First-principles data

DFT (r2SCAN) gives an extra B atom in amorphous W2N (in one cell, at the highest saddle of the easiest endless path, with nearby atoms W 2.03, W 2.11, N 2.31, W 2.41, W 2.53 Å away) (remark: a learned potential made the glass; no mode is imaginary here, as the unstable one also moves the host) a boron vibrational wavenumber in the fixed host (lowest of three modes) of 216 cm-1, a frequency of the second-lowest of the three boron vibrational modes with the host held fixed of 345 cm-1 and a boron vibrational wavenumber in the fixed host (highest of three modes) of 865 cm-1.